First-principles data

* PbSnO2, sheet, +2% uniaxial strain in its plane, at right angles to a shortest lattice vector, other dimensions held: MS2 electron effective mass 0.48 electron masses
* orthorhombic germanium monosulfide, +3% biaxial strain in the (100) plane, other dimensions held: rSCAN electron effective mass 0.31 electron masses
* ordered Sn0.25Ge0.25Si0.5O2 (space group C2/m): DFT-LDA electron effective mass 0.31 electron masses
* alpha-boron suboxide, -4.5% uniaxial strain along [0001], other dimensions held: r2SCAN meta-GGA electron effective mass 0.33 electron masses